| Compound | Functional | Transition-state C–C bond length for the bond being broken [Å] | ν‡ (magnitude of the imaginary frequency, fixed slab) [cm^-1] | Bader charge on the adsorbate in the transition state (net) [e] | ZPE correction to the forward barrier [eV] |
|---|---|---|---|---|---|
| the reaction CCHCHCHCC* → CCHCHCHC* + C* on Ru(0001) | rev-vdW-DF2 | 2.04 | 265 | -1.28 | -0.05 |
| the reaction CF3CO* → CF3* + CO* on Rh(111) | rev-vdW-DF2 | 2.02 | 370 | -0.56 | -0.07 |